Simulation summary

Compound & Space group & Functional & Theoretical direct band gap [eV] \\
\hline
CaSr3O4 & Pm-3m, No. 221 & RS-DDH & 5.638 \\